Calculated properties

formula, system, functional, remark, thermodynamic threshold energy at 0 K [eV]
dissociative attachment of an electron to an isolated C2F5CH2OH molecule to give atomic hydrogen and the rearranged anion CF3CF2CHOH⁻, "parent molecule: 2,2,3,3,3-pentafluoro-1-propanol", r2SCAN-D4//ωB97X-D3(BJ), not checked against measurements, 0.26
"electron-induced cleavage of a free InCl(PH3) molecule into neutral InCl, the PH3⁺ fragment ion and 2 outgoing electrons", -, r2SCAN-D4//ωB97X-D3(BJ), not checked against measurements, 9.88